[r2SCAN+D3(BJ)] WReS4 (tungsten rhenium sulfide) (space group No. 8), two-dimensional (2D) nanosheet, 1 layer: mean NN distance = 2.387 Å, thickness d from the bottommost to the topmost atom = 3.231 Å, lattice constant a = 3.154 Å, cell length b = 5.523 Å
[r2SCAN meta-GGA] BiSbTe2Se, two-dimensional (2D) nanosheet: mean NN distance = 2.930 Å, thickness d from the bottommost to the topmost atom = 7.625 Å, lattice constant a = 4.264 Å, cell length b = 7.381 Å, mean interatomic distance between tellurium and its 3 nearest neighbouring atoms = 3.105 Å, mean interatomic distance between selenium and its 3 nearest neighbouring atoms = 2.844 Å
[r2SCAN+D3(BJ)] Pt2SSe3 (space group P21/m), sheet, 1 layer: mean NN distance = 2.446 Å, thickness d from the bottommost to the topmost atom = 2.722 Å, lattice constant a = 6.311 Å, cell length b = 7.284 Å
[DFT (PBEsol)] Y2ScAlN4 (yttrium scandium aluminum nitride) (space group No. 12), (010)-oriented surface, 4.9 Å film: mean NN distance = 2.080 Å, geometric slab thickness excluding atomic radii = 3.393 Å, minimum nearest-neighbour distance = 1.838 Å
[r2SCAN meta-GGA] intermetallic Rh4Cu (space group No. 87), (110)-oriented surface, 12.6 Å film: mean NN distance = 2.577 Å, geometric slab thickness excluding atomic radii = 11.40 Å, minimum nearest-neighbour distance = 2.514 Å
[DFT (PBEsol)] intermetallic CoPd4Al5 (space group No. 123), (101)-oriented surface, 11.6 Å film: mean NN distance = 2.519 Å, geometric slab thickness excluding atomic radii = 11.00 Å, minimum nearest-neighbour distance = 2.334 Å
[r2SCAN meta-GGA] Sc4CoPd2Zn (space group R-3m), (10-10) surface, 4.0 Å film: mean NN distance = 2.543 Å, geometric slab thickness excluding atomic radii = 3.234 Å, minimum nearest-neighbour distance = 2.269 Å
[r2SCAN meta-GGA] intermetallic TaRh3 (space group No. 194), (0001)-oriented surface, 13.3 Å film: mean NN distance = 2.642 Å, geometric slab thickness excluding atomic radii = 11.06 Å, minimum nearest-neighbour distance = 2.601 Å
[r2SCAN meta-GGA] NiSeS (space group No. 198), (001)-oriented surface, 14.2 Å film: mean NN distance = 2.287 Å, geometric slab thickness excluding atomic radii = 13.17 Å, minimum nearest-neighbour distance = 2.258 Å
[r2SCAN meta-GGA] Hf4GePN2 (space group No. 187), (11-20)-oriented surface, 4.9 Å film: mean NN distance = 2.272 Å, geometric slab thickness excluding atomic radii = 3.989 Å, minimum nearest-neighbour distance = 2.083 Å
[r2SCAN meta-GGA] Ca2Mg3Au2Ga (space group Cm), (010) surface, 10.9 Å film: mean NN distance = 2.789 Å, geometric slab thickness excluding atomic radii = 8.941 Å, minimum nearest-neighbour distance = 2.625 Å
[r2SCAN meta-GGA] intermetallic BaNi3 (space group No. 166), (11-20)-oriented surface, 8.1 Å film: mean NN distance = 2.458 Å, geometric slab thickness excluding atomic radii = 6.879 Å, minimum nearest-neighbour distance = 2.302 Å